DFT results

compound, system, method, remark, "formation energy relative to SiH4(g), HI(g) and H2(g) [eV]"
SiH2I* on Si-terminated NbSi2(10-12) precovered by CH3O* at 7.8 nm⁻², 1.53 nm² cell, optB88-vdW//rev-vdW-DF2, "the same calculation in rev-vdW-DF2 missed its lab check on clean surfaces; the surface itself rearranges; the layer rearranges into a higher form than its reference, and a lower one may exist; an adsorbed state may be short-lived", -0.11